Simulation summary

Crystal; Space group; System; Functional; Longest Sc bond length in the first coordination shell [Å]; Strain perpendicular to the (001) plane [%]
As1 S1 Sc3 Se1; Imm2, No. 44; -1.5% (001) biaxial strain; DFT-r2SCAN; 2.791; 1.047